Formula; Space group; Functional; Remark; Formation energy [eV/atom]; experiment
Ba₂CdTe₂F₂; P4̄m2; SevenNet-0 (machine-learned potential); -; -2.34; -
Zr₂ReRh; P4/mmm; MACE-MPA-0 (machine-learned potential); -; -0.59; -
zinc-blende AlAs; -; r²SCAN+D3(BJ); -; -0.61; formation enthalpy -27.8 kcal/mol (298 K)
PdSb₂; Fm3̄m; RPA@r²SCAN; -; -0.25; -
CdMgAsO₄F; C2/c; r²SCAN; -; -2.13; -
Co₃CuAl₄; P4/mmm; RPA@r²SCAN; -; -0.43; -
ordered CuSn₀.₅Si₀.₅S₂; I4̄2m; SevenNet-l3i5 (machine-learned potential); -; -0.41; -
Pb6S2Se3Te; C2/m; r²SCAN; doubtful: it includes the strain energy of another functional's geometry; -0.62; -
Ta₅Pb; Cmmm; PBEsol; -; 0.15; -
InGa₂Sb₃; Imm2; PBEsol; -; -0.10; -
SrLaAg₂Ga₂; P3̄m1; HSE06; doubtful: it relaxed to a cell whose proportions differ from the given one's by over 8%; -0.43; -
BaCa₂Al; P4/mmm; MACE-MPA-0 (machine-learned potential); -; -0.07; -
AlB₃N₃P; R3m; LAK; doubtful: it includes the strain energy of another functional's geometry; -0.67; -
ordered BaAl₀.₅Ga₁.₅O₄; P1; PBEsol; -; -2.47; -
Be2CdZnSe4; P3m1; HSE06; doubtful: it includes the strain energy of another functional's geometry; -0.78; -
CaIn₂S₃O; Cm; vdW-DF2; -; -1.35; -